1. Ni2Al3 (P-3m1, trigonal), phosphorus trapped by the aluminum vacancy, minimum-energy Al position, P coordination: 5 Ni + 6 Al: r2SCAN meta-GGA vibrational energy ħω of P in the fixed host (lowest of three modes) 27 meV, vibrational energy ħω of P in the fixed host (middle of three modes) 27 meV, vibrational energy ħω of P in the fixed host (highest of three modes) 36 meV
2. 4H-SiC (P63mc), K on C's site, 4H polytype, hexagonal (h) C site, charge +1, 2 unpaired electrons, no free-carrier scattering, 1e20 defects/cm³: HSE06 (partly with r2SCAN force constants) + T-matrix and Boltzmann transport (remark: the same calculation in r2SCAN missed its lab check on dopants that give free carriers; the defect's scattering is probably a little low; leaves out scattering by the defect's spin or reorientation; from a small supercell, whose images affect the defect strongly) mean phonon-defect scattering rate from the force-constant change alone (2 THz) 0.43 ns⁻¹, mean phonon-defect scattering rate from the force-constant change alone (3 THz) 2.9 ns⁻¹, mean phonon-defect scattering rate from the force-constant change alone (4 THz) 15 ns⁻¹, mean phonon-defect scattering rate from the force-constant change alone (6 THz) 330 ns⁻¹, mean phonon-defect scattering rate from the force-constant change alone (8 THz) 120 ns⁻¹, mean phonon-defect scattering rate from the force-constant change alone (12 THz) 150 ns⁻¹
3. Si(111), with one H on each top Si atom, etch step (*Si)SiI3 + I(g) → *Si• + SiI4(g) (I• breaking the last Si-Si back bond; once the site has reacted with 2 HI), 1.15 nm² cell: rev-vdW-DF2//r2SCAN+rVV10 (remark: r2SCAN+rVV10 missed its lab check on barriers; its electronic state is in doubt; other bonds change too; semilocal DFT tends to lower or remove radicals' barriers; the path was followed in a higher electronic state) activation barrier (from the adsorbed state) 1.01 eV, reverse barrier (from the adsorbed products) 2.22 eV
4. monoclinic ZrO2 (P21/c), Ga on Zr's site next to Ta on Zr's site, charge -1, spin 1/2, about C1 symmetry, nucleus: Zr with 7 O at 2.04 to 2.28 Å, 3.42 Å from the atom with the most spin: HSE06 hybrid DFT (remark: hardly checked against measurements for such a metal; the isotropic part is numerically unsure by about 3 MHz; the isotropic part lacks core polarization) principal ⁹¹Zr hyperfine value (smallest in size) -11.4 MHz, principal ⁹¹Zr hyperfine value (middle in size) -12.7 MHz, principal ⁹¹Zr hyperfine value (largest in size) -13.6 MHz